monoclinic (P21/c) HfO2 with Sr on 3.12% of the cation sites and compensating vacancies on 1.56% of the O sites, clamped to the polar phase's (111) plane at +2% biaxial strain, in its own lowest orientation, one quasi-random Hf31SrO63 cell by DFT-LDA (remark: not checked against measurements) → energy relative to the polar Pca21 film -9.4 meV per formula unit
ZrO₂ in the tetragonal P42/nmc phase, clamped to the polar phase's (001) plane at -2% biaxial strain, in its own lowest orientation by DFT-LDA (remark: the same calculation in r2SCAN+rVV10 missed its lab check) → energy relative to the polar Pca21 film -4.6 meV per formula unit
Hf₀.₅Zr₀.₅O₂ in the tetragonal P42/nmc phase, clamped to the polar phase's (111) plane at +1% biaxial strain, in its own lowest orientation, one quasi-random Hf16Zr16O64 cell by HSE06 on r2SCAN+rVV10 geometries (remark: the same calculation in r2SCAN+rVV10 missed its lab check) → energy relative to the polar Pca21 film 52.8 meV per formula unit
O-deficient, Sc-doped monoclinic ZrO₂ (P21/c), 6.25% of cation sites holding Sc and 1.56% of O sites empty for charge neutrality, clamped to the polar phase's (001) plane at -1% biaxial strain, in its own lowest orientation, one quasi-random Zr30Sc2O63 cell by HSE06 on r2SCAN+rVV10 geometries (remark: not checked against measurements) → energy relative to the polar Pca21 film -49.7 meV per formula unit
Hf₀.₅Zr₀.₅O₂ + 3.12 at.% Ca (cation basis), orthorhombic Pbca, antipolar, with 1.56% of O sites empty to balance the dopant charge, clamped to the polar phase's (111) plane at +3% biaxial strain, in its own lowest orientation, one quasi-random Zr16Hf15CaO63 cell by DFT-LDA (remark: not checked against measurements) → energy relative to the polar Pca21 film 2.9 meV per formula unit
polar orthorhombic ZrO₂ with Ti substituting for 6.25% of the cations, clamped to the polar phase's (001) plane at -1% biaxial strain, in its own lowest orientation, one quasi-random Zr30Ti2O64 cell by r2SCAN+rVV10 (remark: not checked against measurements) → energy relative to the polar Pca21 film 0.0 meV per formula unit
orthorhombic antipolar Hf₀.₅Zr₀.₅O₂ (space group No. 61, Pbca) containing titanium on 6.25% of its cation sites, clamped to the polar phase's (001) plane at -2% biaxial strain, in its own lowest orientation, one quasi-random Hf15Zr15Ti2O64 cell by DFT-LDA (remark: not checked against measurements) → energy relative to the polar Pca21 film -42.7 meV per formula unit
polar orthorhombic ZrO₂ with Si substituting for 6.25% of the cations, clamped to the polar phase's (111) plane at 0% biaxial strain, in its own lowest orientation, one quasi-random Zr30Si2O64 cell by HSE06 on r2SCAN+rVV10 geometries (remark: not checked against measurements) → energy relative to the polar Pca21 film 0.0 meV per formula unit
tetragonal polymorph of Hf₀.₅Zr₀.₅O₂ (P42/nmc) with germanium replacing 6.25% of the host cations, clamped to the polar phase's (111) plane at +1% biaxial strain, in its own lowest orientation, one quasi-random Hf15Zr15Ge2O64 cell by r2SCAN+rVV10 (remark: this method missed its lab check; the tetragonal cell is distorted, and is tetragonal only on average) → energy relative to the polar Pca21 film 1.9 meV per formula unit
P42/nmc-phase ZrO₂ whose cation sites are 3.12% Ca and whose O sites are 1.56% vacant, the vacancies compensating the dopant, clamped to the polar phase's (001) plane at -3% biaxial strain, in its own lowest orientation, one quasi-random Zr31CaO63 cell by DFT (PBEsol) (remark: the same calculation in r2SCAN+rVV10 missed its lab check) → energy relative to the polar Pca21 film -19.2 meV per formula unit
gadolinium-doped Hf₀.₅Zr₀.₅O₂ in the polar Pca2_1 phase, Gd on 6.25% of cation sites with compensating V_O on 1.56% of O sites, clamped to the polar phase's (001) plane at -2% biaxial strain, in its own lowest orientation, one quasi-random Hf15Zr15Gd2O63 cell by DFT (PBEsol) (remark: not checked against measurements) → energy relative to the polar Pca21 film -23.1 meV per formula unit
P21/c monoclinic phase of ZrO₂ with Ce dopants occupying 6.25% of cation sites, clamped to the polar phase's (001) plane at 0% biaxial strain, in its own lowest orientation, one quasi-random Zr30Ce2O64 cell by HSE06 on r2SCAN+rVV10 geometries (remark: not checked against measurements) → energy relative to the polar Pca21 film -40.9 meV per formula unit